Calculated properties

Formula	System	Functional	Remark	Result
non-crystalline InGaZnO4 formed by cooling at 3 kelvin per picosecond	O atom (bonded to 1 In and 2 Ga; 2.55 Å from the defect) at an O vacancy holding one H (charge -1; as H on metal; the missing O was bonded to 2 In and 1 Zn; nearest metals Zn at 1.4 Å, Ga at 1.5 Å, In at 2.4 Å, Zn at 2.9 Å and Zn at 3.5 Å)	r2SCAN meta-GGA	such values missed their lab check; a learned potential made the glass; metals trap two of the electrons, and in HSE06 such forms are almost never as stable as charge +1	¹⁷O quadrupole coupling constant (C_Q) 5.25 MHz; EFG tensor asymmetry 0.55
amorphous In-Ga-Zn oxide (In:Ga:Zn = 1:1:2)	O atom (bonded to 1 Ga and 3 Zn; 3.23 Å from the defect) at interstitial H (charge +1; as a hydroxyl; nearest metals Zn at 2.5 Å, Zn at 2.6 Å, In at 2.8 Å, Zn at 2.8 Å and Zn at 2.9 Å)	LAK on r2SCAN geometries	such values missed their lab check; a learned potential made the glass	¹⁷O quadrupole coupling constant (C_Q) 3.35 MHz
In-Ga-Zn oxide (amorphous, 2:1:2 metal atomic ratio)	O atom (bonded to 1 In, 1 Ga and 1 Zn; 3.24 Å from the defect) at an O vacancy (charge 0; the missing O was bonded to 2 Ga and 1 Zn; nearest metals Ga at 1.4 Å, Ga at 1.7 Å, Zn at 2.0 Å, Zn at 3.0 Å and In at 3.2 Å)	r2SCAN meta-GGA	such values missed their lab check; a learned potential made the glass	¹⁷O quadrupole coupling constant (C_Q) -3.60 MHz; EFG tensor asymmetry 0.50
amorphous In-Zn-O with In:Zn = 1:1	O atom (bonded to 1 In and 3 Zn at 1.98 to 2.14 Å), quenched structure 2, no defects	r2SCAN with semicore states	such values missed their lab check; a learned potential made the glass	¹⁷O quadrupole coupling constant (C_Q) -2.13 MHz
amorphous Ga-Zn-O with Ga:Zn = 1:5	O atom (bonded to 4 Zn; 3.33 Å from the defect) at interstitial H (charge -1; as H on metal; nearest metals Zn at 1.7 Å, Zn at 1.8 Å, Zn at 2.6 Å, Zn at 3.3 Å and Zn at 3.3 Å)	HSE06 on r2SCAN geometries	such values missed their lab check; a learned potential made the glass; usually not the lowest form at this charge	¹⁷O quadrupole coupling constant (C_Q) 1.69 MHz
In-Ga-Zn oxide (amorphous, 5:1:6 metal atomic ratio)	O atom (neighbours Ga at 1.88 Å (which has 4 O), In at 2.11 Å (5 O), In at 2.25 Å (6 O); 3.24 Å from the defect) at an O vacancy holding one H (charge -1; as H on metal; the missing O was bonded to 2 In and 2 Zn; nearest metals Zn at 2.0 Å, Zn at 2.1 Å, In at 2.1 Å, In at 2.3 Å and In at 3.7 Å)	r2SCAN meta-GGA	such values missed their lab check; a learned potential made the glass; metals trap two of the electrons, and in HSE06 such forms are almost never as stable as charge +1; includes a lasting rearrangement of the glass	¹⁷O quadrupole coupling constant (C_Q) 2.52 MHz; EFG tensor asymmetry 0.68
In-Ga-Zn oxide (amorphous, 4:1:1 metal atomic ratio)	O atom (bonded to 2 In and 2 Zn; 2.87 Å from the defect) at an O vacancy holding one H (charge -1; as H on metal; the missing O was bonded to 3 In and 1 Zn; nearest metals Ga at 1.7 Å, In at 1.7 Å, In at 2.5 Å, In at 2.9 Å and Zn at 3.2 Å)	HSE06 on r2SCAN geometries	such values missed their lab check; a learned potential made the glass; metals trap two of the electrons, and in HSE06 such forms are almost never as stable as charge +1	¹⁷O quadrupole coupling constant (C_Q) 2.53 MHz
In-Ga-Zn oxide (amorphous, 1:2:1 metal atomic ratio)	O atom (bonded to 1 In, 1 Ga and 1 Zn; 3.49 Å from the defect) at interstitial H (charge -1; as a hydroxyl; nearest metals Ga at 2.5 Å, Ga at 2.6 Å, Zn at 2.6 Å, In at 2.8 Å and Ga at 2.8 Å)	LAK on r2SCAN geometries	such values missed their lab check; a learned potential made the glass; it may ionize in a larger cell; metals trap two of the electrons, and in HSE06 such forms are almost never as stable as charge +1	¹⁷O quadrupole coupling constant (C_Q) 5.00 MHz